formula & symmetry & method & bulk modulus B0 [GPa] \\
\hline
Rh10NiPt & I4/mmm, No. 139 & SevenNet-l3i5 (machine-learned potential) & 268 \\